Simulation summary

| Formula | Space group | Theory | Result |
|---|---|---|---|
| La8Rh3Pt2 | C2/m | DFT-r2SCAN | bulk resistivity times mean free path along the axis where the product is largest 41.9 ×10⁻¹⁶ Ω m² |
| KC3O4N3 | C2/m, No. 12 | DFT-r2SCAN | nearest-neighbour bond length d(O–N) 1.24 Å; nearest-neighbour bond length d(C–N) 1.34 Å; shortest C–C bond length 1.42 Å; nearest-neighbour bond length d(K–O) 2.82 Å |
| AgZn2GaS4 | I-42m | r²SCAN shifted to the HSE06 gap | index of refraction at 589 nm for light polarized perpendicular to the c-axis 2.49; index of refraction for c-polarized light (589 nm) 2.47 |
| Ni15Mg2Sr2 | R-3m, No. 166 | DFT-r2SCAN | Vzz(Sr) 6.64 ×10²¹ V/m²; (Vxx − Vyy)/Vzz at the Sr site 0.00; Sr NQCC (absolute value) 49.0 MHz; highest zero-field quadrupole resonance frequency of the Sr nuclei 8.16 MHz; Vzz(Mg) 2.27 ×10²¹ V/m²; (Vxx − Vyy)/Vzz at the Mg site 0.00 |